Calculated properties

According to one-shot HSE06 on r²SCAN+rVV10 orbitals and geometries, a free-standing (0001) film of 4 cation layers cut from hexagonal (P-3m1) La2O3 (indexed on a 3.9 × 3.9 × 6.1 Å cell, 2×2 cell, with 3 HF taken up on each face per 53 Å² cell) (remark: not checked against measurements; the film left that phase as it relaxed, and what it became depends on the search; the phase may yet survive in DFT) has an excess energy per surface area (mean of both faces, relative to the crystal and free HF at 0 K) of -1.180 J/m², an energy relative to the bulk hexagonal (P-3m1) phase and free HF at 0 K of -492.1 meV per cation and an energy change from the bare film (per HF taken up, negative if favorable) of -2.115 eV.